{"compound": "pristine Ru(0001) against a methylated amorphous SiO₂ model of SiOCH bearing 2.8 Si-CH₃ and 1.4 OH groups per nm²", "system": "initial uptake of tricarbonyl(trimethylenemethane)ruthenium after the inhibitor benzotriazole (100 Pa; a layer with a one-molecule gap in each cell wherever it stays), precursor gas at 10 Pa", "method": "transition-state theory on optB88-vdW//r²SCAN+rVV10 (no better than guessing on published processes)", "remark": "r2SCAN+rVV10 missed its lab check on sticking probabilities; first steps on ideal surfaces, not a film's selectivity; one patch of a glass that a learned potential made; the slab may have a lower form; this approach missed its lab check on selectivity; uptake on Ru(0001) may be too high; uptake on SiOCH may be too low", "log10 uptake rate on Ru(0001) minus log10 uptake rate on SiOCH at 150 °C": 8.2}